Simulation summary

formula, space group, system, method, average nearest-neighbor distance ⟨d_NN⟩ [Å], geometric slab thickness excluding atomic radii [Å], shortest interatomic distance [Å]
tetragonal Co2SrGeP(100), "I4mm, #107", d_slab = 5.7 Å, r2SCAN, 2.367, 4.567, 2.073
triclinic potassium bismuth oxide (K3BiO4), "P-1, #2", "(110) surface, d_slab = 7.6 Å", PBEsol, 2.239, 6.727, 2.004